Compound & Symmetry & Method & Result \\
\hline
orthorhombic tantalum chromium silicide (TaCr2Si6) & No. 21 & r²SCAN & mean Bader basin volume (Ta) 13.2 Å³; mean Bader basin volume (Cr) 10.3 Å³; mean Bader basin volume (Si) 13.4 Å³ \\
monoclinic bismuth zirconium selenide (BiZr2Se6) & No. 12 & r2SCAN+rVV10 & mean Bader basin volume (Zr) 13.4 Å³; mean Bader basin volume (Bi) 22.5 Å³; mean Bader basin volume (Se) 32.1 Å³ \\